{"compound": "ZnNiY2Si2", "space_group": "Pmm2", "system": "at 5 GPa", "method": "r2SCAN+rVV10", "DOS within ~0.2 eV of EF [states/eV per atom]": 0.546}
{"compound": "Rh3Sc2Mg2", "space_group": "R-3m", "method": "LDA", "DOS within ~0.2 eV of EF [states/eV per atom]": 0.450}
{"compound": "Zn2AuMgSe4", "space_group": "I-42m", "system": "+2.4% biaxial strain in the (001) plane, other dimensions held", "method": "LDA", "DOS within ~0.2 eV of EF [states/eV per atom]": 0.658}
{"compound": "Lu2ZnC", "space_group": "P63/mmc", "system": "on the lattice of Sc2ZnC", "method": "HSEsol", "DOS within ~0.2 eV of EF [states/eV per atom]": 0.527}
{"compound": "NiMoTa2", "space_group": "P4/mmm", "method": "LDA", "DOS within ~0.2 eV of EF [states/eV per atom]": 0.930, "mean Fermi velocity ⟨vF⟩ [10⁵ m/s]": 3.304}
{"compound": "NiTe2", "space_group": "Pnnm", "method": "r2SCAN+rVV10", "DOS within ~0.2 eV of EF [states/eV per atom]": 0.588}
{"compound": "In2Ag2Se3S", "space_group": "Pm", "system": "+1% uniaxial strain along [010]", "method": "optB86b-vdW", "DOS within ~0.2 eV of EF [states/eV per atom]": 0.057}
{"compound": "Mo3NbTaW", "space_group": "Cmm2", "method": "vdW-DF3-opt2", "DOS within ~0.2 eV of EF [states/eV per atom]": 0.536}
{"compound": "ReB3", "space_group": "R-3m", "method": "r2SCAN+SOC", "DOS within ~0.2 eV of EF [states/eV per atom]": 0.320}
{"compound": "ZrTiZn4", "space_group": "F-43m", "system": "+0.75% biaxial strain in the (001) plane", "method": "PBEsol", "DOS within ~0.2 eV of EF [states/eV per atom]": 0.720, "spin polarisation in the vicinity of the Fermi level [%]": -28.65, "largest local spin magnetic moment μ_spin [μB]": 1.112, "E_strain [meV per atom]": 1.181, "average in-plane stress (tensile positive) [GPa]": 1.634}
{"compound": "Ca3Cd", "space_group": "Pm-3m", "method": "PBEsol", "DOS within ~0.2 eV of EF [states/eV per atom]": 1.260}
{"compound": "Al3Ni5", "space_group": "Cmmm", "method": "HSE12s", "DOS within ~0.2 eV of EF [states/eV per atom]": 0.302}